trigonal RaCo₂(PO₄)₂ in P3̄ by PBEsol+DMFT at 600 K with no U on the anions -> threshold energy hν for an absorption coefficient of 5 per μm (insulator, DMFT) 5.7 eV, optical absorption coefficient α at λ = 633 nm (DMFT) 0.0 per μm, 633 nm optical reflectivity within DMFT 6 %, energy gap of the paramagnetic state in the DFT+DMFT calculation of optical properties 3.3 eV, fraction of incident solar energy absorbed by the 200 nm insulating layer in DMFT 0.00 %
orthorhombic SrV₂O₅ in Pmmn by r²SCAN+DMFT at 600 K with no U on the anions -> threshold energy hν for an absorption coefficient of 5 per μm (insulator, DMFT) 1.3 eV, DMFT solar absorptance of a 200 nm film 50.8 %, optical absorption coefficient α at λ = 633 nm (DMFT) 6.4 per μm, 633 nm optical reflectivity within DMFT 14 %
α-NiMoO₄ in C2/m by r²SCAN+DMFT at 600 K with no U on the anions -> threshold energy hν for an absorption coefficient of 5 per μm (insulator, DMFT) 3.1 eV, DMFT solar absorptance of a 200 nm film 4.5 %, optical absorption coefficient α at λ = 633 nm (DMFT) 0.0 per μm, 633 nm optical reflectivity within DMFT 17 %, energy gap of the paramagnetic state in the DFT+DMFT calculation of optical properties 3.0 eV [experiment: band gap = 2.2 eV]
cubic Ni₂GeO₄ in Fd3̄m by r²SCAN+DMFT at 600 K with no U on the anions -> threshold energy hν for an absorption coefficient of 5 per μm (insulator, DMFT) 3.8 eV, DMFT solar absorptance of a 200 nm film 2.6 %, optical absorption coefficient α at λ = 633 nm (DMFT) 0.0 per μm, 633 nm optical reflectivity within DMFT 12 %, energy gap of the paramagnetic state in the DFT+DMFT calculation of optical properties 2.4 eV
monoclinic ZnCoTe₃O₈ in C2 by PBEsol+DMFT at 600 K with no U on the anions -> threshold energy hν for an absorption coefficient of 5 per μm (insulator, DMFT) 3.4 eV, optical absorption coefficient α at λ = 633 nm (DMFT) 0.0 per μm, 633 nm optical reflectivity within DMFT 16 %, energy gap of the paramagnetic state in the DFT+DMFT calculation of optical properties 2.4 eV, fraction of incident solar energy absorbed by the 200 nm insulating layer in DMFT 5 %
Sc3CrO6 in R-3 by r²SCAN+DMFT at 600 K with no U on the anions -> threshold energy hν for an absorption coefficient of 5 per μm (insulator, DMFT) 4.2 eV, DMFT solar absorptance of a 200 nm film 3.4 %, optical absorption coefficient α at λ = 633 nm (DMFT) 0.0 per μm, 633 nm optical reflectivity within DMFT 14 %, energy gap of the paramagnetic state in the DFT+DMFT calculation of optical properties 2.6 eV
Fe9O10 in P-1 by PBEsol+DMFT at 600 K with no U on the anions (remark: with a gap that is probably too wide) -> threshold energy hν for an absorption coefficient of 5 per μm (insulator, DMFT) 3.5 eV, optical absorption coefficient α at λ = 633 nm (DMFT) 0.0 per μm, 633 nm optical reflectivity within DMFT 12 %, fraction of incident solar energy absorbed by the 200 nm insulating layer in DMFT 5 %